* Sc2Zr4N3 in P42/mnm: r2SCAN meta-GGA net magnetic moment 0.00 μB per atom